Within r2SCAN with HSE06 band edges, Cl on O's site in La4Zr3O12 (P1) (site 1a at 0.66 0.49 0.18) is found to have a number of unpaired electrons (q = +1) of 0.00, a number of unpaired electrons (q = 0) of 1 and a number of unpaired electrons (q = -1) of 0.00.